DFT results

When antisite arsenic on the gallium sublattice adjacent to oxygen on the arsenic site in zinc-blende GaAs (charge 0, spin 1/2, about C3v symmetry, nucleus: As with 3 As at 2.49 Å, part of the defect and with the most spin) is calculated with HSE06 (remark: this charge is never the stable one; the cell is far too small for this state), the arsenic-75 quadrupolar coupling constant C_Q is -138 MHz, the EFG asymmetry (V_xx − V_yy)/V_zz is 0.00, the Voronoi atomic spin population ρ is 0.072 electrons, the s-orbital spin population in the atom's PAW sphere is 0.028 electrons, the N_p↑ − N_p↓ in the atom's PAW sphere is 0.018 electrons and the integrated d spin density inside the atomic PAW sphere is 0.001 electrons.